First-principles data

compound	case	method	electronic energy of the triplet relative to the septet [eV]
gaseous Mo(MeCp)⁻	septet, anion of: (methylcyclopentadienyl)molybdenum	B2GP-PLYP-D3(BJ)//ωB97X-D3(BJ)	0.39